formula & functional & shortest bond from adsorbate Al to surface Ir [Å] & shortest bond from adsorbate Al to surface Al [Å] & shortest bond from adsorbate C to surface Ir [Å] & shortest bond from adsorbate C to surface Al [Å] & longest Al-C bond length within the adsorbate [Å] & longest C-C bond length within the adsorbate [Å] \\
\hline
Al(CH3)Cp adsorbed on Al/Ir-terminated IrAl(110) & rev-vdW-DF2 & 2.54 & 2.57 & 2.22 & 2.27 & 2.23 & 1.52 \\